First-principles data

| Crystal | Space group | Theory | Result |
|---|---|---|---|
| SrAg2P2 | I4/mmm | r²SCAN | number of electrons in occupied 4d states per Ag atom 9.8; centre of gravity of the occupied Ag 4d states with respect to the Fermi energy -5.62 eV; number of electrons in occupied 3p states per P atom 4.2; centre of gravity of the occupied P 3p states with respect to the Fermi energy -4.13 eV |
| Ga₂La₂Ni₄Sr | C2/m | r²SCAN | number of electrons in occupied 5d states per La atom 2.4; centre of gravity of the occupied La 5d states with respect to the Fermi energy -2.02 eV; number of electrons in occupied 4f states per La atom 0.2; centre of gravity of the occupied La 4f states with respect to the Fermi energy -1.52 eV; number of electrons in occupied 3d states per Ni atom 8.9; centre of gravity of the occupied Ni 3d states with respect to the Fermi energy -1.80 eV |
| Hf₂SiZr | Cmcm | r²SCAN | number of electrons in occupied 5d states per Hf atom 3.0; centre of gravity of the occupied Hf 5d states with respect to the Fermi energy -1.59 eV; number of electrons in occupied 4d states per Zr atom 3.1; centre of gravity of the occupied Zr 4d states with respect to the Fermi energy -1.37 eV; number of electrons in occupied 3p states per Si atom 3.1; centre of gravity of the occupied Si 3p states with respect to the Fermi energy -2.79 eV |
| HfPt5 | Cmmm | r²SCAN | number of electrons in occupied 5d states per Hf atom 2.9; centre of gravity of the occupied Hf 5d states with respect to the Fermi energy -3.96 eV; number of electrons in occupied 5d states per Pt atom 9.0; centre of gravity of the occupied Pt 5d states with respect to the Fermi energy -3.51 eV |
| Sc3Zn4Sn2 | C2/m | r²SCAN | number of electrons in occupied 5p states per Sn atom 3.7; centre of gravity of the occupied Sn 5p states with respect to the Fermi energy -2.96 eV |
| Co₅RhZr₆ | Cmmm | r²SCAN | number of electrons in occupied 4d states per Zr atom 3.1; centre of gravity of the occupied Zr 4d states with respect to the Fermi energy -2.46 eV; number of electrons in occupied 3d states per Co atom 7.7; centre of gravity of the occupied Co 3d states with respect to the Fermi energy -2.48 eV; number of electrons in occupied 4d states per Rh atom 8.2; centre of gravity of the occupied Rh 4d states with respect to the Fermi energy -3.40 eV |
| Ti₃V₂Zn | P4/mmm | r²SCAN | number of electrons in occupied 3d states per Ti atom 3.0; centre of gravity of the occupied Ti 3d states with respect to the Fermi energy -1.51 eV; number of electrons in occupied 3d states per V atom 3.9; centre of gravity of the occupied V 3d states with respect to the Fermi energy -1.78 eV; number of electrons in occupied 3d states per Zn atom 9.9; centre of gravity of the occupied Zn 3d states with respect to the Fermi energy -7.21 eV |
| Co₂In₃La₇ | Cmmm | r²SCAN | number of electrons in occupied 5d states per La atom 2.2; centre of gravity of the occupied La 5d states with respect to the Fermi energy -1.72 eV; number of electrons in occupied 4f states per La atom 0.2; centre of gravity of the occupied La 4f states with respect to the Fermi energy -1.35 eV; number of electrons in occupied 3d states per Co atom 7.9; centre of gravity of the occupied Co 3d states with respect to the Fermi energy -2.27 eV |
| LaSr₃ | P-6m2 | r²SCAN | number of electrons in occupied 5d states per La atom 2.5; centre of gravity of the occupied La 5d states with respect to the Fermi energy -0.72 eV; number of electrons in occupied 4f states per La atom 0.1; centre of gravity of the occupied La 4f states with respect to the Fermi energy -0.61 eV |
| La8Ga2Sb | C2/m | r²SCAN | number of electrons in occupied 4p states per Ga atom 2.0; centre of gravity of the occupied Ga 4p states with respect to the Fermi energy -1.39 eV; number of electrons in occupied 5s states per Sb atom 1.5; centre of gravity of the occupied Sb 5s states with respect to the Fermi energy -9.42 eV; number of electrons in occupied 5p states per Sb atom 3.6; centre of gravity of the occupied Sb 5p states with respect to the Fermi energy -2.83 eV |
| KHSe3 | P-1 | r²SCAN+rVV10 | number of electrons in occupied 3p states per K atom 6.0; DOS-weighted average of E − E_VBM over occupied K 3p states -13.48 eV; number of electrons in occupied 1s states per H atom 0.7; DOS-weighted average of E − E_VBM over occupied H 1s states -5.64 eV; number of electrons in occupied 4p states per Se atom 4.4; DOS-weighted average of E − E_VBM over occupied Se 4p states -2.75 eV |
| Br₆LiSnTl | P-31c | r²SCAN+rVV10 | number of electrons in occupied 4p states per Br atom 5.4; DOS-weighted average of E − E_VBM over occupied Br 4p states -1.84 eV |
| TaZn₄Zr₅ | P4/mmm | r²SCAN | number of electrons in occupied 4d states per Zr atom 3.4; centre of gravity of the occupied Zr 4d states with respect to the Fermi energy -1.63 eV; number of electrons in occupied 5d states per Ta atom 4.0; centre of gravity of the occupied Ta 5d states with respect to the Fermi energy -1.47 eV; number of electrons in occupied 3d states per Zn atom 9.9; centre of gravity of the occupied Zn 3d states with respect to the Fermi energy -7.21 eV |
| BiClF₈ | P-1 | r²SCAN+rVV10 | number of electrons in occupied 2p states per F atom 5.4; DOS-weighted average of E − E_VBM over occupied F 2p states -2.23 eV |
| Cl₇Cs₃Cu₂ | Ccce | r²SCAN+U+rVV10 | number of electrons in occupied 5p states per Cs atom 6.0; DOS-weighted average of E − E_VBM over occupied Cs 5p states -6.31 eV; number of electrons in occupied 3d states per Cu atom 9.4; DOS-weighted average of E − E_VBM over occupied Cu 3d states -3.30 eV; number of electrons in occupied 3p states per Cl atom 5.6; DOS-weighted average of E − E_VBM over occupied Cl 3p states -1.63 eV |
| V4InGeN2 | P-6m2 | r²SCAN | number of electrons in occupied 4s states per Ge atom 1.5; centre of gravity of the occupied Ge 4s states with respect to the Fermi energy -9.12 eV; number of electrons in occupied 4p states per Ge atom 2.9; centre of gravity of the occupied Ge 4p states with respect to the Fermi energy -3.72 eV; number of electrons in occupied 2p states per N atom 4.1; centre of gravity of the occupied N 2p states with respect to the Fermi energy -6.17 eV |
| As₂LaNi₅ | Immm | r²SCAN | number of electrons in occupied 4s states per As atom 1.5; centre of gravity of the occupied As 4s states with respect to the Fermi energy -12.36 eV; number of electrons in occupied 4p states per As atom 3.8; centre of gravity of the occupied As 4p states with respect to the Fermi energy -4.78 eV |
| Bi₃CuPd₁₂ | P4/mmm | r²SCAN | number of electrons in occupied 6p states per Bi atom 2.9; centre of gravity of the occupied Bi 6p states with respect to the Fermi energy -4.59 eV |
| RbAgNb4P2S20 | P1 | r²SCAN+rVV10 | number of electrons in occupied 3p states per S atom 4.3; DOS-weighted average of E − E_VBM over occupied S 3p states -3.71 eV |
| Al₃Lu₃PtSi₂ | P-62m | r²SCAN | number of electrons in occupied 5d states per Lu atom 2.4; centre of gravity of the occupied Lu 5d states with respect to the Fermi energy -3.26 eV; number of electrons in occupied 4f states per Lu atom 14; centre of gravity of the occupied Lu 4f states with respect to the Fermi energy -5.14 eV; number of electrons in occupied 5d states per Pt atom 8.9; centre of gravity of the occupied Pt 5d states with respect to the Fermi energy -4.77 eV |
| AgLa₂NiZn | P2₁/m | r²SCAN | number of electrons in occupied 4d states per Ag atom 9.8; centre of gravity of the occupied Ag 4d states with respect to the Fermi energy -5.15 eV; number of electrons in occupied 3d states per Zn atom 10; centre of gravity of the occupied Zn 3d states with respect to the Fermi energy -7.34 eV |
| C₄H₄N₆O₅ | P2₁/c | r²SCAN+rVV10 | number of electrons in occupied 2p states per C atom 2.2; DOS-weighted average of E − E_VBM over occupied C 2p states -6.77 eV; number of electrons in occupied 1s states per H atom 0.4; DOS-weighted average of E − E_VBM over occupied H 1s states -8.33 eV; number of electrons in occupied 2p states per O atom 4.4; DOS-weighted average of E − E_VBM over occupied O 2p states -3.85 eV |
| Ca6VN5 | P63/mcm | r²SCAN | number of electrons in occupied 3d states per V atom 3.5; DOS-weighted average of E − E_VBM over occupied V 3d states -2.51 eV; number of electrons in occupied 2p states per N atom 4.7; DOS-weighted average of E − E_VBM over occupied N 2p states -2.19 eV |
| BiCsF₄ | Cmcm | r²SCAN | number of electrons in occupied 5p states per Cs atom 6.0; DOS-weighted average of E − E_VBM over occupied Cs 5p states -6.56 eV; number of electrons in occupied 6s states per Bi atom 1.8; DOS-weighted average of E − E_VBM over occupied Bi 6s states -7.88 eV; number of electrons in occupied 6p states per Bi atom 1.0; DOS-weighted average of E − E_VBM over occupied Bi 6p states -4.64 eV |
| CoNbRbS₃ | P2₁/m | r²SCAN | number of electrons in occupied 4p states per Rb atom 6.0; centre of gravity of the occupied Rb 4p states with respect to the Fermi energy -11.99 eV; number of electrons in occupied 3d states per Co atom 7.7; centre of gravity of the occupied Co 3d states with respect to the Fermi energy -2.36 eV; number of electrons in occupied 4d states per Nb atom 4.0; number of electrons in occupied 3p states per S atom 4.7 |
| IrPd₄Pt₁₅ | P4/mmm | r²SCAN | number of electrons in occupied 5d states per Ir atom 7.9; centre of gravity of the occupied Ir 5d states with respect to the Fermi energy -3.29 eV; number of electrons in occupied 4d states per Pd atom 9.2; centre of gravity of the occupied Pd 4d states with respect to the Fermi energy -2.86 eV; number of electrons in occupied 5d states per Pt atom 8.9; centre of gravity of the occupied Pt 5d states with respect to the Fermi energy -3.39 eV |
| AuLaPd₄ | F-43m | r²SCAN | number of electrons in occupied 5d states per Au atom 9.7; centre of gravity of the occupied Au 5d states with respect to the Fermi energy -3.58 eV |
| Ga₉Rh₃Y₂ | Cmcm | r²SCAN | number of electrons in occupied 4d states per Y atom 2.3; centre of gravity of the occupied Y 4d states with respect to the Fermi energy -2.62 eV; number of electrons in occupied 4d states per Rh atom 8.4; centre of gravity of the occupied Rh 4d states with respect to the Fermi energy -2.80 eV; number of electrons in occupied 4s states per Ga atom 1.0; centre of gravity of the occupied Ga 4s states with respect to the Fermi energy -6.73 eV |
| C₂GeSnTa₄ | P-6m2 | r²SCAN | number of electrons in occupied 5d states per Ta atom 4.0; centre of gravity of the occupied Ta 5d states with respect to the Fermi energy -3.75 eV; number of electrons in occupied 5s states per Sn atom 1.4; centre of gravity of the occupied Sn 5s states with respect to the Fermi energy -8.38 eV; number of electrons in occupied 5p states per Sn atom 2.8; centre of gravity of the occupied Sn 5p states with respect to the Fermi energy -4.12 eV |
| P₂Pd₃Sr | C2/m | r²SCAN | number of electrons in occupied 4d states per Pd atom 9.3; centre of gravity of the occupied Pd 4d states with respect to the Fermi energy -3.49 eV; number of electrons in occupied 3p states per P atom 3.8; centre of gravity of the occupied P 3p states with respect to the Fermi energy -4.28 eV |
| Ag₂Cs₃O₄ | Cmcm | r²SCAN | number of electrons in occupied 5p states per Cs atom 5.9; DOS-weighted average of E − E_VBM over occupied Cs 5p states -8.66 eV; number of electrons in occupied 4d states per Ag atom 9.3; DOS-weighted average of E − E_VBM over occupied Ag 4d states -4.52 eV; number of electrons in occupied 2p states per O atom 5.1; DOS-weighted average of E − E_VBM over occupied O 2p states -2.55 eV |
| Ga₂Ir₂RhSnY₃ | Amm2 | r²SCAN | number of electrons in occupied 5p states per Sn atom 2.7; centre of gravity of the occupied Sn 5p states with respect to the Fermi energy -3.27 eV |